compound, symmetry, functional, cell volume per atom [Å3/atom]
monoclinic GaSeI, P2_1/m, HSE06+D3, 34.3
tetragonal TaVPd2Al2, P-4m2, LDA, 16.7